Formula & Symmetry & Method & Remark & Result \\
\hline
ordered Mg$_{0.25}$Zn$_{0.75}$ & P6$_{3}$/mmc, hexagonal & r2SCAN meta-GGA & - & nearest-neighbour spacing d(Zn–Zn) 2.58 angstrom; shortest Mg–Zn distance 2.73 angstrom \\
SrPt(PO4)2 & C2/c & r2SCAN meta-GGA & - & shortest P–O distance 1.51 angstrom; shortest Pt–O distance 1.97 angstrom; shortest Sr–O distance 2.59 angstrom \\
Bi$_{5}$Ga$_{2}$O$_{12}$ & C2/m, monoclinic & r2SCAN meta-GGA & - & total spin mag. moment incl. SO coupling 0.97 μB per formula unit \\
Mg$_{2}$ZnGa$_{9}$ & P4/mmm, tetragonal & r2SCAN meta-GGA & elastically unstable & crystallographic density D$_{x}$ 5.86 g/cm^3 \\
Sr$_{2}$Pd$_{6}$SnB & R$\bar{3}$m, rhombohedral & r2SCAN meta-GGA & - & formation energy from the elements -0.62 eV/atom \\
Sr$_{2}$Pt$_{2}$Al & C2/c, monoclinic & r2SCAN meta-GGA & - & R(450 nm) 50 %; R(550 nm) 58 %; R(633 nm) 58 %; R(650 nm) 58 % \\
MnPd$_{5}$Cu$_{4}$ & P4/mmm, tetragonal & r2SCAN meta-GGA & metallic, and in good metals electrons carry most of the heat & B/G 3.24; longitudinal sound velocity 4.77 km/s; sound velocity v$_{T}$ (shear mode) 2.23 km/s; Debye-averaged speed of sound 2.51 km/s; T$_{Debye}$ 314 K; minimum lattice thermal conductivity κ$_{min}$ 0.90 W/m-K \\
DyNiGe$_{2}$ & Cmcm, orthorhombic & r2SCAN meta-GGA & metallic, and in good metals electrons carry most of the heat & B/G 2.46; longitudinal sound velocity 4.45 km/s; sound velocity v$_{T}$ (shear mode) 2.29 km/s; Debye-averaged speed of sound 2.56 km/s; T$_{Debye}$ 294 K; minimum lattice thermal conductivity κ$_{min}$ 0.75 W/m-K \\
Zn$_{3}$(PO$_{4}$)$_{2}$·4H$_{2}$O & P$\bar{1}$, triclinic & r2SCAN meta-GGA & - & number of 2p electrons per oxygen atom in filled states 5.1; oxygen 2p band centre (filled states only, valence band top at zero) -3.21 eV \\
C$_{12}$H$_{18}$MoN$_{4}$O$_{4}$ & Cc, monoclinic & r²SCAN+rVV10 & - & V/N 9.3 Å³/atom \\
Li$_{3}$Ag$_{4}$Zn$_{2}$ & P$\bar{3}$m1, trigonal & r2SCAN meta-GGA & - & calculated band gap 0.00 eV \\
TlNbH$_{2}$Cl$_{8}$ & P$\bar{1}$, triclinic & r²SCAN+rVV10 & - & effective mass of electrons 3.30 m_0 \\